r²SCAN ΔSCF gives an O atom (neighbours Ga at 1.81 Å (which has 4 O), Zn at 1.92 Å (4 O), Ga at 1.95 Å (5 O)) in amorphous Ga-Zn oxide (Ga:Zn = 1:1) (defect-free, quenched sample 4) (remark: not checked against measurements; a learned potential made the glass) a core-level O 1s binding-energy shift (relative to its element's mean in the defect-free film) of -0.02 eV.
r²SCAN ΔSCF gives an O atom (bonded to 1 Ti at 1.98 Å and 2 Hf at 2.12 Å; 2.4 Å from the defect's centre; 1.9 Å into the monoclinic HfO2(010) from the electrode's outer plane) at an O vacancy (4.1 Å into the monoclinic HfO2(010) from the electrode's outer plane) in a stack of m-HfO₂(010) with TiN(001) top and bottom electrodes and 7.5 additional O atoms per nm² (remark: atoms' shifts narrowly missed their lab check; one small model of the interface; includes a wider rearrangement of the stack; atoms move off their sites; the defect has rebonded away from its first site; a lower structure may be missing) a core-level O 1s binding-energy shift (relative to the same atom without the defect) of 0.64 eV.
PBEsol ΔSCF on HSE06 geometries gives an O atom (bonded to 2 Si at 1.67 to 1.68 Å with an angle of 139°; 1.7 Å from the defect's centre; at the interface) at a Si dangling bond (backed by two Si and one O) (charge 0; spin moment 1 μB; 0.7 Å into the Si from the interface) in a stack of Si(001)–HfSiO₄ interface (remark: atoms' shifts narrowly missed their lab check; one small model of the interface; the mean of any spin-split line) a core-level O 1s binding-energy shift (relative to the same atom without the defect) of -0.09 eV.
r²SCAN ΔSCF gives an O atom (neighbours Zn at 1.90 Å (which has 4 O), Zn at 1.96 Å (4 O), Zn at 2.01 Å (3 O), Zn at 2.06 Å (5 O); 3.57 Å from the defect) at an O vacancy holding one H (charge -1; as H on metal; the missing O was bonded to 1 Ga and 3 Zn; nearest metals Zn at 1.8 Å, Zn at 1.9 Å, Zn at 1.9 Å, Ga at 2.3 Å and Zn at 3.2 Å) in a-GaZnO (Ga:Zn = 1:2) (remark: not checked against measurements; a learned potential made the glass; metals trap two of the electrons, and in HSE06 such forms are almost never as stable as charge +1; without the cell's charged background, about 0.2 eV higher per unit of positive charge) a core-level O 1s binding-energy shift (relative to its element's mean in the defect-free film) of -0.87 eV.
RPBE ΔSCF on r²SCAN+rVV10 geometries predicts that an O atom (bonded to 3 Pt of the surface) of reacted N2O (split into N2 (on Pt) and O (on Pt)) on pristine Pt(111) (adsorption density 0.94 nm⁻²) (remark: not checked against measurements; other products may be lower) has a core-level O 1s binding-energy shift (relative to O bonded to N in gaseous N2O, after adding the adsorbate-free surface's work function) of -6.03 eV.
HSE06 ΔSCF on r²SCAN geometries predicts that an O atom (neighbours Ga at 1.93 Å (which has 5 O), In at 2.12 Å (6 O), In at 2.23 Å (6 O), In at 2.26 Å (6 O)) in a-InGaO (In:Ga = 2:1) (quenched structure 3, no defects) (remark: not checked against measurements; a learned potential made the glass) has a core-level O 1s binding-energy shift (relative to its element's mean in the defect-free film) of 0.11 eV.
HSE06 ΔSCF on r²SCAN geometries predicts that a hydroxyl's O at an O vacancy holding two H (charge +2) in amorphous oxide with a metal composition of In:Ga:Zn = 1:2:1 (remark: a learned potential made the glass; without the cell's charged background, about 0.2 eV higher per unit of positive charge; some sites include a lasting rearrangement of the glass) has a core-level O 1s binding-energy shift (relative to its element's mean in the defect-free film, mean over 8 sites) of 1.49 eV, a core-level O 1s binding-energy shift (relative to its element's mean in the defect-free film, lowest of 8 sites) of 0.85 eV and a core-level O 1s binding-energy shift (relative to its element's mean in the defect-free film, highest of 8 sites) of 2.10 eV.
HSE06 ΔSCF on r²SCAN geometries predicts that an O atom (of a hydroxyl; neighbours Ga at 1.86 Å (which has 5 O), In at 2.28 Å (5 O); H at 0.973 Å; 0.97 Å from the defect) at interstitial H (charge +1; as a hydroxyl; nearest metals Ga at 2.5 Å, In at 2.9 Å, In at 2.9 Å, Ga at 3.0 Å and Ga at 3.2 Å) in a-InGaO (In:Ga = 1:2) (remark: a learned potential made the glass; the structure isn't a minimum in HSE06; without the cell's charged background, about 0.2 eV higher per unit of positive charge) has a core-level O 1s binding-energy shift (relative to its element's mean in the defect-free film) of 1.41 eV.
r²SCAN ΔSCF on r²SCAN+rVV10 geometries predicts that an O atom (in C2H5Cl2HfO2; bonded to H, C and Hf) of the adsorbed product of the step O-HfCl3* + glycol → O-HfCl2(OCH2CH2OH)* + HCl (earlier: HfCl4 binds at O-H and loses Cl as HCl) on α-cristobalite SiO₂(101) with 4.9 Q³ silanols/nm² (adsorption density 0.61 nm⁻²) (remark: not checked against measurements; the product may have lower forms) has a core-level O 1s binding-energy shift (relative to O bonded to H and C in gaseous glycol, a mean over 2 such atoms) of 1.36 eV, an initial-state part of the O 1s shift (relative to O bonded to H and C in gaseous glycol, a mean over 2 such atoms) of 2.45 eV and a final-state (screening) part of the O 1s shift (relative to O bonded to H and C in gaseous glycol, a mean over 2 such atoms) of -1.09 eV.
HSE06 ΔSCF predicts that an O atom (bonded to 2 Si at 1.63 to 1.64 Å with an angle of 166°; 2.8 Å from the defect's centre; 2.8 Å into the amorphous SiO2 from the Si/SiO2 interface at the channel's upper face) at interstitial H (charge 0; spin moment 1 μB; 1.3 Å into the amorphous SiO2 from the Si/SiO2 interface at the channel's upper face) in a stack of (001) silicon with ZrO₂ over an interlayer of SiO₂ (remark: atoms' shifts narrowly missed their lab check; one small model of the interface; the mean of any spin-split line) has a core-level O 1s binding-energy shift (relative to the same atom without the defect) of -0.03 eV.
HSE06 ΔSCF on r²SCAN geometries gives an O atom (neighbours Zn at 1.94 Å (which has 4 O), Zn at 1.99 Å (4 O), Zn at 2.10 Å (5 O), In at 2.15 Å (6 O); 3.1 Å from the defect) at an O vacancy (charge +2; the missing O was bonded to 4 Zn; nearest metals Zn at 2.2 Å, Zn at 2.2 Å, Zn at 2.3 Å, Zn at 2.6 Å and In at 2.9 Å) in a-InZnO (In:Zn = 1:5) (remark: not checked against measurements; a learned potential made the glass; without the cell's charged background, about 0.2 eV higher per unit of positive charge) a core-level O 1s binding-energy shift (relative to its element's mean in the defect-free film) of -0.17 eV.
PBEsol ΔSCF on r²SCAN geometries predicts that a defect pair of Zn replacing Ga and Ge replacing Ga in monoclinic Ga₂O₃ (charge 0, on the Ga site with 4 O at 1.84 to 1.87 Å, atom: O with 1 Ge at 1.74 Å, 1 Ga at 1.94 Å and 1 Zn at 1.97 Å, 1.7 Å from the defect) (remark: such values missed their lab check) has a core-level O 1s binding-energy shift (relative to the same site in the perfect crystal) of 0.15 eV and a core-level O 1s binding-energy shift (relative to the mean over O's sites in the perfect crystal) of 0.26 eV.
HSE06 ΔSCF gives an O atom (bonded to 1 Al at 1.72 Å and 2 Zn at 1.89 to 1.90 Å; bonded to the added Zn; 0.3 Å into the amorphous InGaZn4O7 from the interface) at Zn on Al's site (charge -1; 0.2 Å into the amorphous InGaZn4O7 from the interface) in a stack of a-Al₂O₃/a-InGaZn₄O₇ stack (remark: atoms' shifts narrowly missed their lab check; one small model of the interface) a core-level O 1s binding-energy shift (relative to the mean line inside the amorphous InGaZn4O7 without the defect) of -0.66 eV.
PBEsol ΔSCF on HSE06 geometries gives an O atom (bonded to 3 Al at 1.76 to 2.08 Å; 2.8 Å from the defect's centre; 5.1 Å into the amorphous Al2O3 from the interface at the Ga face (0001) of Al0.25Ga0.75N) at an O vacancy (charge 0; 3.6 Å into the amorphous Al2O3 from the interface at the Ga face (0001) of Al0.25Ga0.75N) in a stack of (0001) Al₀.₂₅Ga₀.₇₅N capped with Al₂O₃ (remark: atoms' shifts narrowly missed their lab check; one small model of the interface; the glass has partly ordered) a core-level O 1s binding-energy shift (relative to the same atom without the defect) of -0.36 eV, an initial-state part of the O 1s shift (relative to the same atom without the defect) of -0.15 eV and a final-state (screening) part of the O 1s shift (relative to the same atom without the defect) of -0.21 eV.
r²SCAN ΔSCF gives an O atom (neighbours Ga at 1.81 Å (which has 4 O), Ga at 1.88 Å (5 O), In at 2.16 Å (5 O); 2.51 Å from the defect) at an O vacancy holding one H (charge -1; as H on metal; the missing O was bonded to 1 In and 2 Ga; nearest metals Ga at 1.3 Å, Ga at 2.0 Å, In at 2.2 Å, Ga at 3.5 Å and Ga at 3.6 Å) in a-InGaO (In:Ga = 1:5) (remark: not checked against measurements; a learned potential made the glass; metals trap two of the electrons, and in HSE06 such forms are almost never as stable as charge +1; without the cell's charged background, about 0.2 eV higher per unit of positive charge) a core-level O 1s binding-energy shift (relative to its element's mean in the defect-free film) of -0.49 eV.
HSE06 ΔSCF on r²SCAN geometries predicts that an O atom (of a hydroxyl; neighbours Zn at 2.02 Å (which has 4 O), Ga at 2.10 Å (5 O), Zn at 2.28 Å (3 O); H at 0.967 Å; 0.97 Å from the defect) at interstitial H (charge -1; as a hydroxyl; nearest metals Zn at 2.3 Å, Zn at 2.5 Å, Ga at 2.6 Å, Ga at 2.6 Å and Zn at 2.7 Å) in amorphous oxide with a metal composition of In:Ga:Zn = 1:3:6 (remark: a learned potential made the glass; it may ionize in a larger cell; metals trap two of the electrons, and in HSE06 such forms are almost never as stable as charge +1; without the cell's charged background, about 0.2 eV higher per unit of positive charge) has a core-level O 1s binding-energy shift (relative to its element's mean in the defect-free film) of 0.95 eV.